At the HSE06 with spin-orbit coupling level, SnGeSe3 (space group Cmc21) shows a HSE06 direct–fundamental gap difference including SOC of 0.13 eV and an Eg(HSE06) − Eg(HSE06+SOC) of 0.09 eV. According to HSE06 with spin-orbit coupling, ordered ZrI1.5Cl0.5 (space group Pmn21) has a HSE06 direct–fundamental gap difference including SOC of 0.05 eV and an Eg(HSE06) − Eg(HSE06+SOC) of 0.02 eV. At the HSE06 with spin-orbit coupling level, HgMo3Te2Se4 (space group P-6m2) shows a HSE06 direct–fundamental gap difference including SOC of 0.17 eV and an Eg(HSE06) − Eg(HSE06+SOC) of 0.02 eV. At the HSE06 with spin-orbit coupling level, La2SnS4 (space group Cc) shows a HSE06 direct–fundamental gap difference including SOC of 0.05 eV and an Eg(HSE06) − Eg(HSE06+SOC) of 0.05 eV. According to HSE06 with spin-orbit coupling, 2H β-gallium monoselenide has a HSE06 direct–fundamental gap difference including SOC of 0.00 eV and an Eg(HSE06) − Eg(HSE06+SOC) of 0.03 eV. According to HSE06 with spin-orbit coupling, SbOBr (space group P4/nmm) has a HSE06 direct–fundamental gap difference including SOC of 0.47 eV and an Eg(HSE06) − Eg(HSE06+SOC) of 0.06 eV. At the HSE06 with spin-orbit coupling level, TlBS2 (space group R-3m) shows a HSE06 direct–fundamental gap difference including SOC of 0.16 eV and an Eg(HSE06) − Eg(HSE06+SOC) of 0.10 eV. According to HSE06 with spin-orbit coupling, TlOCl (thallium(III) oxychloride) (space group Pmmn) has a HSE06 direct–fundamental gap difference including SOC of 0.31 eV and an Eg(HSE06) − Eg(HSE06+SOC) of 0.00 eV. At the HSE06 with spin-orbit coupling level, KP7 (space group P21/m) shows a HSE06 direct–fundamental gap difference including SOC of 0.27 eV and an Eg(HSE06) − Eg(HSE06+SOC) of 0.00 eV. According to HSE06 with spin-orbit coupling, wurtzite-stannite Cu2CdSiSe4 has a HSE06 direct–fundamental gap difference including SOC of 0.00 eV and an Eg(HSE06) − Eg(HSE06+SOC) of 0.05 eV. According to HSE06 with spin-orbit coupling, TlAgTe (space group Pnma) has a HSE06 direct–fundamental gap difference including SOC of 0.12 eV and an Eg(HSE06) − Eg(HSE06+SOC) of 0.27 eV. According to HSE06 with spin-orbit coupling, wurtzite-kesterite CZSiS has a HSE06 direct–fundamental gap difference including SOC of 0.00 eV and an Eg(HSE06) − Eg(HSE06+SOC) of 0.01 eV. At the HSE06 with spin-orbit coupling level, Ag2GaBSe4 (space group I-4) shows a HSE06 direct–fundamental gap difference including SOC of 0.01 eV and an Eg(HSE06) − Eg(HSE06+SOC) of 0.07 eV. At the HSE06 with spin-orbit coupling level, AuBr (space group P42/ncm) shows a HSE06 direct–fundamental gap difference including SOC of 0.06 eV and an Eg(HSE06) − Eg(HSE06+SOC) of 0.10 eV. At the HSE06 with spin-orbit coupling level, NaAuTe (space group Pnma) shows a HSE06 direct–fundamental gap difference including SOC of 0.15 eV and an Eg(HSE06) − Eg(HSE06+SOC) of 0.11 eV. At the HSE06 with spin-orbit coupling level, Li2SeI6 (space group C2/m) shows a HSE06 direct–fundamental gap difference including SOC of 0.00 eV and an Eg(HSE06) − Eg(HSE06+SOC) of 0.18 eV.